Computed values

Compound; Symmetry; System; Functional; Remark; Kinematic threshold energy Eth of incident Xe ions for any lasting lattice damage [eV]; Knock-on threshold Eth (incident electron energy, any stable defect) [keV]
boron nitride; F-43m; N knock-on, struck atom bonded to 4 B, 184 atoms per cell, 0 K, momentum transfer along [-0.2 -1 -0.57], 29° off the direction to a bonded atom, B lying 1.4 Å downrange at a lateral offset of 0.8 Å; r2SCAN molecular dynamics; "not checked against measurements; from the kinematics of one head-on collision with a free atom"; 98.2; 185
hafnium(IV) oxide; -; O knock-on, monoclinic baddeleyite, a < b < c, β = 99°, PKA site CN = 3 (Hf), N = 192 atoms, T = 0 K, recoil angle ≈ 3° to [001] and 69° to a bonded neighbor's direction, O atom 2.6 Å ahead at impact parameter 1.0 Å; r2SCAN molecular dynamics; "this method missed its lab check in oxides; may be off, as a trajectory didn't conserve energy well; from the kinematics of one head-on collision with a free atom"; 61.2; 151